DFT results

Within GGA-PBEsol, LaScPtSi2 (space group I-4m2) is found to have a C33 of 188.4 GPa, a C44 of 65.97 GPa, a Drude plasma energy ħω_p averaged over directions of 2.192 eV, a bare in-plane plasma frequency ωp,ab of 2.231 eV, an intraband plasma energy for polarisation parallel to the c axis of 2.111 eV and a ρ0λ averaged over transport directions of 39.87 10⁻¹⁶ Ω m². W2MoS6 (space group Cm) (under biaxial strain of +1.2% in the (001) plane) was studied in HSE06+D3(BJ), where its calculated bandgap equals 1.36 eV. AuAgIn3Sn (space group Pmm2) was studied in PET-MAD-S 1.6 (machine-learned potential), where its ω_max(Γ) of the simulation cell equals 145.3 cm^-1 and its ΔH_mix relative to AuAgIn4 (P4/mmm) and AuAgSn4 (P4/mmm) equals -9.704 meV/atom. MgCdZn2TeSe3 (space group Cm) was studied in PET-OMAD-S (machine-learned potential), where its K0 equals 51 GPa. Within LDA, Rb2AgRhF6 (space group Fm-3m) is found to have a volume per atom of 15.1 Å³ per atom. AgPt2Zn (space group I-4m2) was studied in PET-OMat-S (machine-learned potential), where its volume per atom equals 15.8 Å³ per atom. Within HSE06, NaBO2 (sodium metaborate) (space group Cmc2_1) (+3% uniaxial strain parallel to [010]) is found to have a calculated bandgap of 6.01 eV. Within SCAN0, hexagonal magnesium boronitride (+1.5% uniaxial strain parallel to [1-100]) is found to have a calculated bandgap of 3.29 eV. KGaS2 (space group C2/c) was studied in AK13, where its direction-averaged optical dielectric constant equals 3.131 and its mean long-wavelength refractive index equals 1.770. ScNbO4 (space group F-43m) (on the lattice of AlNbO4) was studied in SevenNet-0+D3(BJ) (machine-learned potential) (remark: without LO-TO splitting), where its maximum zone-center phonon frequency (no LO-TO splitting) equals 1205 cm^-1. BaCd2AgZn (space group Fmm2) was studied in HISS, where its average DOS within approximately ±0.4 eV of the Fermi level equals 0.537 states/eV per atom. Zr2InN (space group P6_3/mmc) (under biaxial strain of +1% in the (11-20) plane) was studied in PET-OMAD-S (machine-learned potential) (remark: without LO-TO splitting), where its maximum zone-center phonon frequency (no LO-TO splitting) equals 519 cm^-1.